Simulation summary

orthorhombic Mg2ZnSnSe4 (space group Pmm2) / HSE06 / calculated band gap: 0.00 eV
rhombohedral NaLiGeTeO6 (space group R3), ε_biax = -2% in the (0001) plane / evGW0@r²SCAN / calculated band gap: 7.01 eV
K2CdZnF6 (space group Fm-3m), on the lattice of Rb2CdZnF6 / MN12-SX / calculated band gap: 5.35 eV
hexagonal SrCoNi4 (space group P-6m2) / PBEsol+DMFT / calculated band gap: 0.00 eV
cubic Ba2ScRuO6 (space group Fm-3m) / PBEsol (remark: not the ground state) / calculated band gap: 0.00 eV
orthorhombic Ru3Pt2PdNi6 (space group Pmm2) / HSE06 / calculated band gap: 0.00 eV
hexagonal NdRh6Ge4 (space group P-6m2), at p = 4 GPa / r2SCAN (remark: 4f levels left out) / calculated band gap: 0.00 eV
triclinic GeSeTe (space group P1) / B1WC / calculated band gap: 0.85 eV
triclinic magnesium pyrovanadate (space group P-1), -0.5% [010] uniaxial strain / HSE06 / calculated band gap: 4.54 eV
C12H16CdN2O8 (space group C2/m), at 3 GPa / r²SCAN+D3(BJ)-ATM / calculated band gap: 3.40 eV
Pb4Sn3Te7 (space group R3m), -3.6% biaxial strain in the (0001) plane / LDA / calculated band gap: 0.00 eV
tetragonal Pb4CdS3Se2 (space group I4/mmm), -1.2% [001] uniaxial strain / HSE06 / calculated band gap: 0.88 eV